With r2SCAN, we obtain for EuNb3S6 (P6322) a shear elastic modulus of 44 GPa and an elastic modulus of 109 GPa.
With r2SCAN, we obtain for Sr2InSbO6 (P21/c) a shear elastic modulus of 75.7 GPa and an elastic modulus of 195 GPa.